Simulation summary

Formula, Space group, System, Theory, Volume [Å3/atom]
Ca4PI5, C2/m, -, HSE06, 36.5
Ti3C2N, P-3m1, +2.4% axial strain in the [1-100] direction, SevenNet-l3i5 (machine-learned potential), 10.2
RhPdZnIn, Cmm2, -, optPBE-vdW, 15.9
Nb2ZrTiN4, P3m1, -, r2SCAN, 10.7